We ran r2SCAN+rVV10 on an M-phase (P21/c) Hf₀.₅Zr₀.₅O₂ (011) film with 8 layers of metal ions and vacuum on both sides (Hf and Zr in alternate planes, with 3 × (O replaced by 2 F) on each face per 38 Å² cell) (remark: not checked against measurements) and found that its mean bond length in cation layer 7 (counted from the face with the higher vacuum level) is 2.124 Å and its mean bond length in cation layer 8 (counted from the face with the higher vacuum level) is 2.071 Å.